Computed values

compound  symmetry  system  method  theoretical energy gap of the paramagnetic state from dynamical mean-field theory [eV]  max. long-lived local moment m$_z$ (DMFT, PM phase) [Bohr magnetons]  largest single-axis instantaneous local moment from dynamical mean-field theory [Bohr magnetons]
VB$_2$O$_4$  P2$_1$/c  double counting: following, bands: pbesol, kelvin: 600  PBEsol+DMFT at 600 K, paramagnetic  4.2  2.96  3.02